sudovikovite (PtSe₂), Y-for-Pt substitution (Y_Pt), 1 out of 9 | r²SCAN+D3(BJ) | D(E) averaged from about 0.4 eV below to about 0.4 eV above EF: 0.230 states/eV per atom
La2Rh3NiAs4 in P-4m2, Ge substituting for As (site 3 of 3), 6.25% Ge | DFT (PBEsol) | D(E) averaged from about 0.4 eV below to about 0.4 eV above EF: 0.627 states/eV per atom
monoclinic Ti₃Nb₃Ge₄ in C2, monoclinic | vdW-DF3-opt1 | D(E) averaged from about 0.4 eV below to about 0.4 eV above EF: 0.468 states/eV per atom
orthorhombic Ta₅Si₃ in Fmmm, orthorhombic, Cr-for-Si substitution (Cr_Si) (9-fold site), 1 out of 12 | HISS | D(E) averaged from about 0.4 eV below to about 0.4 eV above EF: 0.255 states/eV per atom